Within r²SCAN, VCr2Ga [Ama2] is found to have a formation energy from the elements of -0.1 eV/atom.
PdAu6 [R-3m] was studied in r²SCAN, where its principal EFG component V_zz at the Pd site equals -0.51 ×10²¹ V/m², its (V_xx − V_yy)/V_zz at the Pd site equals 0.00, its abs(C_Q) for Pd equals 8.17 MHz and its highest NQR transition frequency for Pd equals 2.45 MHz.
CuReCl6 [C2/m] was studied in HSE, where its calculated minimum direct energy gap equals 1.50 eV.
Within r2SCAN shifted to the HSE06 gap, Y2GeO5 [Pnma] is found to have a direct absorption onset at α = 1 μm⁻¹ of 5.85 eV, a calculated blueshift of the absorption onset from the bandgap of 0.44 eV, a direct absorption onset at α = 10 μm⁻¹ of 6.45 eV, a linear absorption coefficient (direct transitions, 589 nm) of 0.00 per μm and an ideal solar cell efficiency η (thickness L = 0.5 μm, direct absorption) of 0.0 %.